Simulation summary

Calculations on the reaction O-H* + AlMe3 → O-AlMe2* + CH4 (first ligand exchange) on α-quartz SiO2(0001) terminated by geminal silanols at 9.7 per nm² (in-plane supercell area 1.44 nm²) with transition-state theory on r2SCAN+rVV10 (remark: this method missed its lab check on barriers) yield a log10 of the rate of crossing the barrier in s⁻¹ (from the gas at 1 Torr, per free site, 200 °C) of 4.0, a log10 of the rate of crossing the barrier in s⁻¹ (from the gas at 1 Torr, per free site, 300 °C) of 3.1, a log10 of the rate of crossing the barrier in s⁻¹ (from the gas at 1 Torr, per free site, 400 °C) of 2.5, a log10 of the rate constant of crossing the barrier in s⁻¹ (from the adsorbed state, 100 °C) of 5.5, a log10 of the rate constant of crossing the barrier in s⁻¹ (from the adsorbed state, 200 °C) of 7.0 and a log10 of the rate constant of crossing the barrier in s⁻¹ (from the adsorbed state, 300 °C) of 7.9.
Calculations on the etch step (*O)2(*SiCl)SiCl + Cl2(g) → (*O)2SiCl2 + *SiCl2 (Cl2 breaking the Si-Si dimer bond; O inserted in two of its back bonds) on silicon (100) surface in the 2×1 reconstruction with one chlorine atom at each end of every dimer (A_cell = 1.18 nm²) with transition-state theory on HSE06-D3(BJ)//r2SCAN+rVV10 (remark: r2SCAN+rVV10 missed its lab check on barriers; a lower path may exist) yield a log10 of the rate of crossing the barrier in s⁻¹ (from the gas at 1 Torr, per free site, 25 °C) of -11.6, a log10 of the rate of crossing the barrier in s⁻¹ (from the gas at 1 Torr, per free site, 250 °C) of -5.6, a log10 of the rate of crossing the barrier in s⁻¹ (from the gas at 1 Torr, per free site, 600 °C) of -2.2, a log10 of the rate constant of crossing the barrier in s⁻¹ (from the adsorbed state, 25 °C) of -4.8 and a log10 of the rate constant of crossing the barrier in s⁻¹ (from the adsorbed state, 250 °C) of 2.1.